At the GW (G0W0@PBE) level, NaI (space group Fm-3m) shows a theoretical Eg of 5.60 eV. In the lab, NaI (Fm-3m) shows a band gap of 5.9 eV.
At the HSE06 level, β-Sn3N4 (biaxially strained by +1% in the (0001) plane) shows a theoretical Eg of 1.26 eV. In the lab, unstrained Sn3N4 (γ, spinel, Fd-3m) shows a band gap of 1.55 eV.
At the PBE+D3(BJ) level, WMoTe4 (space group P21/m, no. 11) (applied [100]–[010] shear of +2.25%) shows a theoretical Eg of 0.00 eV.
At the PBE level, Co2PdNiGe4 (space group Pm, no. 6) (biaxially strained by -0.75% in the (001) plane) shows a theoretical Eg of 0.00 eV.
According to HSE06@PBE, rutile ZnF2 (space group P42/mnm) has a theoretical Eg of 6.09 eV. Experimentally, it has a band gap of 7.0 eV.
According to B3LYP, CdHg4S5 (space group I-4m2, no. 119) has a theoretical Eg of 0.88 eV.
According to revPBE+D3(BJ), CdHgSeTe (space group Pmm2, no. 25) (biaxially strained by -1% in the (001) plane) has a theoretical Eg of 0.00 eV.
According to GW (G0W0@PBE), HfZr3O8 (space group P-4m2) (-2.4% biaxial strain in the (001) plane) has a theoretical Eg of 5.85 eV.
According to optB88-vdW, HfZrO4 (space group I-4m2) has a theoretical Eg of 3.91 eV.
According to PBEsol, a 2D sheet of Sn4S3Se has a theoretical Eg of 0.76 eV.
According to LAK, Re3P (space group I-42m, no. 121) has a theoretical Eg of 0.00 eV.
According to HSE06@PBE, Zn2SiGeN4 (space group Pc) (+2% biaxial strain in the (001) plane, other dimensions held) has a theoretical Eg of 3.82 eV.
At the HSE06@PBE level, cubic CsPbBr3 (space group Pm-3m, no. 221) (applied [110]–[001] shear of +3%) shows a theoretical Eg of 1.94 eV.
At the PBEsol level, alpha-CdSO4 (space group Pmn21, no. 31) shows a theoretical Eg of 3.22 eV.
At the LDA level, a 2D sheet of ZrSnSe4 (using the TiSnSe4 cell parameters) shows a theoretical Eg of 0.00 eV.
At the PBE level, VW4Si10 (space group I4/mmm, no. 139) (at p = 6 GPa) shows a theoretical Eg of 0.00 eV.